DFT results

An O atom (bonded to 1 In and 3 Zn; 3.38 Å from the defect) at an O vacancy holding one H (charge +1; as H on metal; the missing O was bonded to 3 In; nearest metals In at 1.9 Å, In at 2.1 Å, In at 2.1 Å, Zn at 3.2 Å and Zn at 3.4 Å) in amorphous InGaZnO4 of low density (4.75 g/cm³) was studied in r2SCAN meta-GGA (remark: such values missed their lab check; a learned potential made the glass), where its quadrupole coupling C_Q of ¹⁷O equals -1.07 MHz and its field-gradient asymmetry η equals 0.73.

An O atom (bonded to 2 In and 1 Zn; 3.02 Å from the defect) at interstitial H (charge +1; as a hydroxyl; nearest metals Ga at 2.3 Å, Zn at 2.4 Å, Zn at 2.5 Å, Zn at 2.6 Å and In at 3.1 Å) in amorphous In-Ga-Zn oxide (In:Ga:Zn = 1:1:2) was studied in LAK on r2SCAN geometries (remark: such values missed their lab check; a learned potential made the glass), where its quadrupole coupling C_Q of ¹⁷O equals 4.67 MHz.

An O atom (bonded to 2 In and 2 Zn; 3.84 Å from the defect) at an O vacancy holding one H (charge -1; as H on metal; the missing O was bonded to 2 In and 1 Zn; nearest metals In at 1.7 Å, In at 2.1 Å, Zn at 2.1 Å, In at 3.4 Å and In at 3.5 Å) in a-In–Ga–Zn–O with cation ratio In:Ga:Zn = 4:2:3 was studied in r2SCAN meta-GGA (remark: such values missed their lab check; a learned potential made the glass; metals trap two of the electrons, and in HSE06 such forms are almost never as stable as charge +1), where its quadrupole coupling C_Q of ¹⁷O equals 1.82 MHz and its field-gradient asymmetry η equals 0.47.

Within LAK on r2SCAN geometries, an O atom (bonded to 1 In, 1 Ga and 1 Zn; to 2 In, 1 Ga and 1 Zn without the defect; 1.93 Å from the defect) at an O vacancy holding two H (charge +2; as one H on metal and a hydroxyl; the missing O was bonded to 2 In and 2 Zn; nearest metals Zn at 1.9 Å, In at 2.2 Å, In at 2.2 Å, Zn at 2.6 Å and Zn at 3.5 Å) in a-In–Ga–Zn–O with cation ratio In:Ga:Zn = 2:1:1 (remark: such values missed their lab check; a learned potential made the glass; the sign means little, as η is near 1) is found to have a quadrupole coupling C_Q of ¹⁷O of -3.37 MHz.

Within HSE06 on r2SCAN geometries, an O atom (bonded to 4 Zn; 3.14 Å from the defect) at an O vacancy (charge 0; the missing O was bonded to 1 In and 4 Zn; nearest metals Zn at 1.7 Å, Zn at 1.7 Å, In at 2.3 Å, Zn at 2.3 Å and Zn at 2.4 Å) in amorphous In-Zn mixed oxide with a molar In-to-Zn ratio of 1:5 (remark: such values missed their lab check; a learned potential made the glass; it may ionize in a larger cell; the sign means little, as η is near 1) is found to have a quadrupole coupling C_Q of ¹⁷O of 2.47 MHz.

An O atom (bonded to 2 In, 1 Ga and 1 Zn; 3.91 Å from the defect) at interstitial H (charge +1; as a hydroxyl; nearest metals In at 2.5 Å, In at 2.7 Å, Ga at 2.7 Å, In at 2.8 Å and In at 2.9 Å) in a-In–Ga–Zn–O with cation ratio In:Ga:Zn = 10:1:1 was studied in LAK on r2SCAN geometries (remark: such values missed their lab check; a learned potential made the glass; includes a lasting rearrangement of the glass), where its quadrupole coupling C_Q of ¹⁷O equals 2.05 MHz.

An O atom (bonded to 2 In and 1 Ga at 1.84 to 2.32 Å) in amorphous In-Ga mixed oxide with a molar In-to-Ga ratio of 3:1 (pristine, quenched model 2) was studied in HSE06 on r2SCAN geometries (remark: such values missed their lab check; a learned potential made the glass), where its quadrupole coupling C_Q of ¹⁷O equals 4.58 MHz.

An O atom (bonded to 3 In and 1 Zn; 3.40 Å from the defect) at an O vacancy holding two H (charge +2; as one H on metal and a hydroxyl; the missing O was bonded to 4 In; nearest metals In at 1.9 Å, In at 2.2 Å, In at 2.3 Å, In at 2.3 Å and Zn at 3.5 Å) in amorphous In-Zn mixed oxide with a molar In-to-Zn ratio of 1:1 was studied in r2SCAN meta-GGA (remark: such values missed their lab check; a learned potential made the glass), where its quadrupole coupling C_Q of ¹⁷O equals -3.51 MHz and its field-gradient asymmetry η equals 0.54.